First-principles data

Crystal & Symmetry & System & Method & Remark & Top optical phonon [cm-1] \\
\hline
CuMg$_2$As$_2$O$_8$ & P$\bar{1}$ & - & PBEsol & without LO-TO splitting & 866 \\
ZnAsS$_3$ & C2/m & biaxially strained by +1.5% in the (001) plane & r2SCAN+D3(BJ) & without LO-TO splitting & 415 \\